Simulation summary

crystal; case; method; remark; lower limit of log10 of the uptake rate on TiN(100) over that on Al2O3 at 250 °C; upper bound on log10(r_TiN(100)/r_Al2O3) at 250 °C
bare TiN(100) versus amorphous Al2O3 with 7.2 OH per nm²; "initial uptake of WF6 after the inhibitor acetic acid (100 Pa; a full layer wherever it stays), precursor at 10 Pa"; transition-state theory on optB88-vdW//r2SCAN+rVV10 (no better than guessing on published processes); "r2SCAN+rVV10 missed its lab check on sticking probabilities; first steps on ideal surfaces, not a film's selectivity; one patch of a glass that a learned potential made; the limits are for a further step that takes 1 s or no time; the slab has a lower form; this approach missed its lab check on selectivity; uptake on TiN(100) is rough"; 3.5; 16.2